First-principles data

Compound & Symmetry & System & Theory & Volume [Å³ per atom] \\
\hline
Ti2V2Ir & I4/mmm & - & DFT (LDA) & 14 \\
GaSF & R3m & under 6 GPa & r2SCAN+D3(BJ) & 17 \\